Simulation summary

r2SCAN+U gives vanadium(III) oxyfluoride [P2_1/c] a magnetic moment per atom of 0.67 μB/atom.

r2SCAN+rVV10 gives GeRu2O7 [P2_1/c] a magnetic moment per atom of 0.00 μB/atom.